First-principles data

HSE06+D3 run on AgMg₂AlS₄ in Pmn2₁, no. 31 finished: volume per atom = 21 Å3/atom